DFT results

- polar orthorhombic (Pca21) HfO$_2$ with Al on 6.25% of the cation sites and F on 3.12% of the anion sites, stress-free, one Hf$_{30}$Al$_2$O$_{62}$F$_2$ SQS, most favourable unconstrained ferroelectric reversal path identified in a cell of 32 f.u.: LDA (remark: not checked against measurements) polarization switching barrier 59.6 meV per formula unit